Calculated properties

SiHI(ads) → SiH(ads) + I(ads) on Si-terminated RhSi(011) (MnP type, axes b < a < c) by optB88-vdW//rev-vdW-DF2 (remark: not checked against measurements) => surface reaction energy ΔE, each adsorbate in its own cell 0.05 eV
reaction Mo(N(CH3)2)* + O* → Mo(CH3NCH2)* + OH* on Mo(111) by RPBE//rev-vdW-DF2 (remark: this method puts whole depositions too far uphill) => surface reaction energy ΔE, each adsorbate in its own cell 0.60 eV
reaction Mo((CH3)3CNH)(NH)* → Mo((CH3)3CNH)N* + H* on Mo/N-terminated β-Mo2N(001) by RPBE//rev-vdW-DF2 (remark: this method puts whole depositions too far uphill) => surface reaction energy ΔE, each adsorbate in its own cell 0.17 eV
methylated a-SiO2 slab modeling SiOCH, bearing 2.8 Si-CH3 groups and 1.4 OH groups per nm², reaction OH* + HexSH → C6H13S* + H2O (HexSH = hexanethiol), 1.45 nm² cell by HSE06-D3(BJ)//r2SCAN+rVV10 (remark: not checked against measurements; one patch of a glass that a learned potential made; the slab may have a lower form) => ΔE_rxn (separated reactants → adsorbed products) -0.23 eV, ΔE_rxn (separated reactants → separated products) 0.11 eV, product desorption energy 0.35 eV
the reaction BH3* + Cl* → BH2* + HCl* on Co(0001) by r2SCAN+rVV10//rev-vdW-DF2 (remark: not checked against measurements) => surface reaction energy ΔE, each adsorbate in its own cell 2.26 eV
H-terminated Si(100)-(2×1), one H per surface dimer atom, reaction Hf(MeCp)2Me(OMe) → Hf(MeCp)2(OMe)* + Me* (opening one of the surface's Si-Si bonds; Hf(MeCp)2Me(OMe) = methoxo(methyl)bis(methylcyclopentadienyl)hafnium), 1.18 nm² cell by r2SCAN+rVV10 (remark: not checked against measurements) => ΔE_rxn (separated reactants → adsorbed products) -0.61 eV
reaction Ti(CH2)Cl3* → TiCl3* + CH2* on Al-terminated γ-TiAl(110) by optB88-vdW//rev-vdW-DF2 (remark: this method puts whole depositions too far uphill) => surface reaction energy ΔE, each adsorbate in its own cell -0.24 eV
GaN(10-10) surface with one NH2 bonded to each topmost Ga atom and one H to each topmost N atom, reaction N-GaMe2* + NH2 → N-GaMe(CH2)* + NH3 (hydrogen abstraction by a radical; following N-H* + GaMe3 → N-GaMe2* + CH4; the grafted Ga is bonded to one N and one NH2 of the surface), 0.99 nm² cell by r2SCAN+rVV10 (remark: not checked against measurements) => ΔE_rxn (separated reactants → separated products) -0.39 eV, reaction energy from separated reactants to separated products at the most favorable site found -0.45 eV, ΔE_rxn from separated reactants to products still adsorbed on the surface -0.72 eV, desorption energy E_des of the gaseous product 0.33 eV
the reaction CCH2CH2CO* + O* → CCHCH2CO* + OH* on Ru(0001) by r2SCAN+rVV10//rev-vdW-DF2 (remark: not checked against measurements) => surface reaction energy ΔE, each adsorbate in its own cell 0.73 eV
amorphous Si3N4 with 4.3 NH2 and 4.3 NH per nm², reaction N-H* + MoO2Cl2 → N-MoO2Cl* + HCl at a full inhibitor layer of benzenethiol (bound by PhSH + NH2* → C6H5S* + NH3; 3.4 per nm²), less one molecule per cell,, 1.16 nm² cell by optB88-vdW//r2SCAN+rVV10 (remark: not checked against measurements; its edge-sharing tetrahedra may be unusually reactive; one patch of a glass that a learned potential made; other bonds change too; the slab has a lower form) => ΔE_rxn (separated reactants → adsorbed products) -0.69 eV, ΔE_rxn (separated reactants → separated products) 0.04 eV
splitting of Ti(NH2)F2* into TiF2* + NH2* on the mixed nitrogen/titanium-terminated TiN(100) surface by RPBE//rev-vdW-DF2 (remark: this method puts whole depositions too far uphill) => surface reaction energy ΔE, each adsorbate in its own cell 0.93 eV
clean W(110), reaction HfCpCl3 → Hf(C5H5)Cl2* + Cl* (HfCpCl3 = trichloro(cyclopentadienyl)hafnium) at a full inhibitor layer of aniline (bound by aniline → C6H6N* + ½ H2; 2.0 per nm²), 1.48 nm² cell by rev-vdW-DF2//r2SCAN+rVV10 (remark: not checked against measurements) => ΔE_rxn (separated reactants → adsorbed products) -0.88 eV
conversion of adsorbed Ir(CH2CHCH2)2 and adsorbed oxygen into adsorbed Ir(CH2CHCH2)(CH2CCH2) and adsorbed OH on Ir(111) by optB88-vdW//rev-vdW-DF2 (remark: this method puts whole depositions too far uphill) => surface reaction energy ΔE, each adsorbate in its own cell 0.02 eV
CH3C(CH)N(ads) → CH3CN(ads) + CH(ads) on Ni(111) by RPBE//rev-vdW-DF2 (remark: not checked against measurements) => surface reaction energy ΔE, each adsorbate in its own cell -0.09 eV
reaction SiHI2* → SiHI* + I* on Si-terminated ZrSi2(021) (axes c < a < b) by RPBE//rev-vdW-DF2 (remark: not checked against measurements) => surface reaction energy ΔE, each adsorbate in its own cell -0.81 eV
the reaction Ni(dmap)* → Ni(CH3N(CH3)CH2C(CH3)O)* + H* on Ni-terminated δ-Ni2Si(100) (axes b < a < c), dmap: 1-dimethylamino-2-propoxide by optB88-vdW//rev-vdW-DF2 (remark: this method puts whole depositions too far uphill) => surface reaction energy ΔE, each adsorbate in its own cell 0.50 eV